(110)-oriented rock salt lutetium monosulfide surface, thickness t = 11.3 Å / PBE (remark: doubtful: it includes the strain energy of another functional's geometry) / surface energy σ 1.0 J/m2